Simulation summary

Task: estimate the LDA result for monoclinic Rb₂NaInI₂Cl₂ (P2/m, monoclinic) (remark: doubtful: the cell and its end members may not have kept one structure).
Answer: energy of mixing ΔE_mix (reference states: Rb₂NaInI₄ and Rb₂NaInCl₄, both in space group P2/m) 48.73 meV per atom

Task: estimate the r²SCAN result for Rb2NaInICl3 (Pm) (remark: doubtful: the cell and its end members may not have kept one structure).
Answer: energy of mixing ΔE_mix (reference states: Rb₂NaInI₄ and Rb₂NaInCl₄, both in space group P2/m) 5.078 meV per atom

Task: estimate the PET-MAD-S 1.6 (machine-learned potential) result for monoclinic Rb₂NaInI₃Cl (Pm, monoclinic) (remark: doubtful: the cell and its end members may not have kept one structure).
Answer: energy of mixing ΔE_mix (reference states: Rb₂NaInI₄ and Rb₂NaInCl₄, both in space group P2/m) 19.47 meV per atom